CsRb3I4 (Cmmm) by r²SCAN shifted to the HSE06 gap + spin-orbit coupling → onset of direct absorption at 1 per μm 4.63 eV, calculated onset above band gap 0.03 eV, onset of direct absorption at 10 per μm 5.40 eV, direct absorption at 589 nm 0.00 per μm, efficiency of an ideal solar cell 0.5 μm thick by direct absorption 0.0 %
Ba3Sc2H2O5 (I4/mmm) by r²SCAN shifted to the HSE06 gap → onset of direct absorption at 1 per μm 5.09 eV, calculated onset above band gap 0.13 eV, onset of direct absorption at 10 per μm 5.50 eV, direct absorption at 589 nm 0.00 per μm, efficiency of an ideal solar cell 0.5 μm thick by direct absorption 0.0 %
Y2Ti2SiO9 (C2/m) by r²SCAN shifted to the HSE06 gap → onset of direct absorption at 1 per μm 4.42 eV, calculated onset above band gap 0.14 eV, onset of direct absorption at 10 per μm 4.91 eV, direct absorption at 589 nm 0.00 per μm, efficiency of an ideal solar cell 0.5 μm thick by direct absorption 0.0 %
ZnMnSiO4 (Cmcm) by r²SCAN+U shifted to the HSE06 gap → onset of direct absorption at 1 per μm 4.48 eV, calculated onset above band gap 1.14 eV, onset of direct absorption at 10 per μm 5.84 eV, direct absorption at 589 nm 0.00 per μm, efficiency of an ideal solar cell 0.5 μm thick by direct absorption 0.1 %
MnPbTl₂Cl₆ (No. 2) by r²SCAN+U+rVV10 shifted to the HSE06 gap → onset of direct absorption at 1 per μm 4.29 eV, calculated onset above band gap 0.20 eV, onset of direct absorption at 10 per μm 4.75 eV, direct absorption at 589 nm 0.00 per μm, efficiency of an ideal solar cell 0.5 μm thick by direct absorption 0.0 %
P₄O₇S (No. 2) by r²SCAN+rVV10 shifted to the HSE06 gap → onset of direct absorption at 1 per μm 5.36 eV, calculated onset above band gap 0.20 eV, onset of direct absorption at 10 per μm 5.45 eV, direct absorption at 589 nm 0.00 per μm, efficiency of an ideal solar cell 0.5 μm thick by direct absorption 0.0 %
YRbSiO₄ (No. 11) by r²SCAN shifted to the HSE06 gap → onset of direct absorption at 1 per μm 6.45 eV, calculated onset above band gap 0.20 eV, onset of direct absorption at 10 per μm 7.56 eV, direct absorption at 589 nm 0.00 per μm, efficiency of an ideal solar cell 0.5 μm thick by direct absorption 0.0 %
Li₂Cu₃Se₄O₁₄ (No. 15) by r²SCAN shifted to the HSE06 gap → onset of direct absorption at 1 per μm 4.20 eV, calculated onset above band gap 0.04 eV, onset of direct absorption at 10 per μm 4.46 eV, direct absorption at 589 nm 0.00 per μm, efficiency of an ideal solar cell 0.5 μm thick by direct absorption 0.0 %
NbPaMn₂O₈ (No. 1) by r²SCAN+U shifted to the HSE06 gap → onset of direct absorption at 1 per μm 3.41 eV, calculated onset above band gap 0.28 eV, onset of direct absorption at 10 per μm 3.85 eV, direct absorption at 589 nm 0.00 per μm, efficiency of an ideal solar cell 0.5 μm thick by direct absorption 1.6 %
Li₂RbTeI (No. 107) by r²SCAN+rVV10 shifted to the HSE06 gap → onset of direct absorption at 1 per μm 3.69 eV, calculated onset above band gap 0.20 eV, onset of direct absorption at 10 per μm 4.54 eV, direct absorption at 589 nm 0.00 per μm, efficiency of an ideal solar cell 0.5 μm thick by direct absorption 0.6 %
K₂GeBr₄ (No. 43) by r²SCAN+rVV10 shifted to the HSE06 gap → onset of direct absorption at 1 per μm 4.18 eV, calculated onset above band gap 0.06 eV, onset of direct absorption at 10 per μm 4.25 eV, direct absorption at 589 nm 0.00 per μm, efficiency of an ideal solar cell 0.5 μm thick by direct absorption 0.0 %
BiYCa₂O₆ (No. 148) by r²SCAN shifted to the HSE06 gap → onset of direct absorption at 1 per μm 4.21 eV, calculated onset above band gap 0.25 eV, onset of direct absorption at 10 per μm 4.37 eV, direct absorption at 589 nm 0.00 per μm, efficiency of an ideal solar cell 0.5 μm thick by direct absorption 0.0 %
MgTa₂P₆O₂₁ (No. 14) by r²SCAN shifted to the HSE06 gap → onset of direct absorption at 1 per μm 5.42 eV, calculated onset above band gap 0.11 eV, onset of direct absorption at 10 per μm 5.57 eV, direct absorption at 589 nm 0.00 per μm, efficiency of an ideal solar cell 0.5 μm thick by direct absorption 0.0 %
Cu₃P₂O₈ (No. 164) by r²SCAN shifted to the HSE06 gap → onset of direct absorption at 1 per μm 3.93 eV, calculated onset above band gap 0.53 eV, onset of direct absorption at 10 per μm 3.95 eV, direct absorption at 589 nm 0.00 per μm, efficiency of an ideal solar cell 0.5 μm thick by direct absorption 0.1 %
ULiNa₂O₄ (No. 139) by r²SCAN+U shifted to the HSE06 gap → onset of direct absorption at 1 per μm 4.75 eV, calculated onset above band gap 1.09 eV, onset of direct absorption at 10 per μm 5.67 eV, direct absorption at 589 nm 0.00 per μm, efficiency of an ideal solar cell 0.5 μm thick by direct absorption 0.0 %
ordered In₀.₅Al₀.₅F₂ (No. 15) by r²SCAN shifted to the HSE06 gap → onset of direct absorption at 1 per μm 3.86 eV, calculated onset above band gap 0.66 eV, onset of direct absorption at 10 per μm 3.93 eV, direct absorption at 589 nm 0.00 per μm, efficiency of an ideal solar cell 0.5 μm thick by direct absorption 0.1 %